Simulation summary

When the reaction O-MoCl4* + iPrOH → O-MoCl3(OiPr)* + HCl (co-reactant's ligand exchange; following O-H* + MoCl5 → O-MoCl4* + HCl; the grafted Mo is bonded to one O of the surface) on low-cristobalite SiO2(101) with 4.9 single silanol groups per square nanometre (1.63 nm² surface cell) is calculated with rev-vdW-DF2//r2SCAN+rVV10 (remark: not checked against measurements), the adsorption energy before reaction (negative if bound) is -1.11 eV, the reaction energy (from the separated reactants to the separated products) is 0.05 eV, the reaction energy (from the separated reactants to the separated products, at the best site found) is -0.56 eV, the reaction energy (from the separated reactants to the adsorbed products, before desorption) is -0.35 eV and the desorption energy of the gaseous product is 0.40 eV.
We ran RPBE//r2SCAN+rVV10 on the reaction GeH2(g) + Cl* → GeH2Cl* (insertion in a surface bond) at a surface Si atom on Si(001)-(2×1)-Cl surface (2.36 nm² surface cell) (remark: not checked against measurements) and found that its adsorption energy before reaction (negative if bound) is 0.30 eV and its reaction energy (from the separated reactants to the product) is -0.84 eV.